With DFT-HSE06, we obtain for a neutral Al vacancy in YCu3Al2 in P6/mmm (54-atom cell) a density of states within about 0.4 eV of the Fermi energy of 0.376 states/eV per atom.
With DFT-r2SCAN, we obtain for a neutral vacancy on the Ga sublattice in AgCu2GaS4 in Pmn21, no. 31 (32-atom cell, from the pure elements) an E_form of 3.9 eV.
With DFT-r2SCAN, we obtain for Ga substituting for Zn (site 2 of 3) in Sr2Au3Zn4Al in C222 (1 in 12) a volume change per atom of 0.145 %.
Calculations on K2LaO6I in Fm-3m, no. 225 with DFT-PBEsol yield an elastic stiffness c44 of 38.90 GPa and a Hill-averaged Poisson ratio of 0.285.
With MS-PBEl, we obtain for a C dopant on a N site (site 1 of 4) in ordered Sc0.5Al0.5N in C2/m, no. 12 (1 in 16) a ΔE_sub of 3.9 eV.
Calculations on UScS3 in Cmcm, no. 63 with DFT-r2SCAN yield a density of states within about 0.4 eV of the Fermi energy of 0.521 states/eV per atom, a spin polarization around the Fermi energy of 77.62 % and a maximum spin magnetic moment on a single atom of 2.539 μB.
With DFT-r2SCAN, we obtain for ordered Ba0.25Sr0.25Ca0.5ZnSn in C2/m, no. 12 (remark: doubtful: it relaxed to a cell whose proportions differ from the given one's by over 8%) a formation energy per atom of -0.6 eV per atom.
Calculations on a neutral Sc vacancy (next to 2 S and 2 Zn) in Sc4ZnS2 in Cmcm (28-atom cell, from the pure elements) with DFT-HSE06 (remark: doubtful: it includes the strain energy of another functional's geometry) yield an E_form of 2.6 eV.
Calculations on Ta substituting for Sr in Ba2SrGe6 in Immm (1 in 4) with DFT-HSE06 yield a density of states within about 0.4 eV of the Fermi energy of 0.198 states/eV per atom.
With optB88-vdW, we obtain for a Pd dopant on a Pt site in Pt2CuIn4 in R-3m, no. 166 (1 in 8) a density of states within about 0.4 eV of the Fermi energy of 0.439 states/eV per atom.
Calculations on Cs2Rb2Ag3AuS2Se2 in P1, no. 1 with DFT-HSE06 (remark: doubtful: the cells may differ in a second way, such as a distortion that only some of them made, so their differences needn't come from the stated change) yield a CsRbAg2SSe–CsRbAu2SSe mixing energy (Amm2 endmembers as reference) of -6.481 meV atom⁻¹.
With SevenNet-l3i5 (machine-learned potential), we obtain for AgCu2PSe4 in I-42m a softest optical mode frequency at q = 0 (negative if unstable) of 16.01 cm-1.
With MACE-MPA-0 (machine-learned potential), we obtain for a Ba6CaMg(100) slab in I4/mmm, no. 139 (6.4 Å film) an E_surf of 0.3 J/m2.
Calculations on Ti4Nb3 in I4/mmm with r2SCAN+D3(BJ) yield a formation energy per atom of 0.1 eV per atom.
Calculations on ZnCdHgO3 in C2/m, no. 12 with MACE-MPA-0 (machine-learned potential) yield a θD^el of 236.4 K.
With DFT-PBEsol, we obtain for Ba4MgAgSn4 in Cm, no. 8 a formation energy per atom of -0.6 eV per atom.